hexagonal TiNb3Se6 (P6_322) was studied in r²SCAN+rVV10, where its V/N equals 20 Å³ per atom.
trigonal SrYSnSb3 (P3m1) was studied in DFT-r2SCAN, where its V/N equals 32 Å³ per atom.